hybrid DFT (HSE06) run on CaMnF5 [C2/c], Zn substituting for Mn, 1 in 4 (remark: not the ground state) finished: calculated gap between filled and empty levels = 0.383 eV, net spin moment of the cell = 11 μB, largest spin moment on one atom = 3.232 μB
r²SCAN+rVV10 run on InGeTe [R-3m], Al substituting for In, 1 in 8 finished: calculated gap between filled and empty levels = 0.000 eV
optPBE-vdW run on TaAs [No. 109] finished: calculated gap between filled and empty levels = 0.000 eV
hybrid DFT (HSE06) run on ordered Hg0.25Zn0.75Se0.5Te0.5 [No. 160] finished: calculated gap between filled and empty levels = 0.505 eV
hybrid DFT (HSE06) run on ordered Si0.5Ge0.25Sn0.25 [No. 40], neutral missing Sn atom (v_{Sn}), supercell size: 32 atoms finished: calculated gap between filled and empty levels = 0.000 eV
DFT (PBEsol) run on chalcopyrite CuGaTe2, In replacing Cu (In_{Cu}), sublattice concentration 1/8 finished: calculated gap between filled and empty levels = 0.000 eV
optPBE-vdW run on Cu2CdSnTe4 [No. 121], Fe replacing Cu (Fe_{Cu}), doped with 25% iron (remark: doubtful: the moment doesn't fit the electron count, so bands are partly filled on this k-mesh) finished: calculated gap between filled and empty levels = 0.000 eV
DFT (PBEsol) run on MgCrP2O7 [C2] finished: calculated gap between filled and empty levels = 0.842 eV
hybrid DFT (HSE06) run on chalcopyrite CuGaS2 [I-42d], Ge substituting for Ga, 1 in 8 finished: calculated gap between filled and empty levels = 0.000 eV
hybrid DFT (HSE06) run on Y3Sc4N7 [No. 107], Zr replacing Sc (Zr_{Sc}) (site 1 of 4), doped with 25% zirconium finished: calculated gap between filled and empty levels = 0.000 eV
DD-RSH-CAM run on Rb3RhF6 [No. 2], neutral missing Rb atom (v_{Rb}) (6-fold site), supercell size: 30 atoms finished: calculated gap between filled and empty levels = 3.942 eV, net spin moment of the cell = 1 μB, largest spin moment on one atom = 0.828 μB
sX-LDA run on CsGaSe2 [No. 15], Bi replacing Se (Bi_{Se}), sublattice concentration 1/16 finished: calculated gap between filled and empty levels = 1.059 eV, net spin moment of the cell = 1 μB, largest spin moment on one atom = 0.436 μB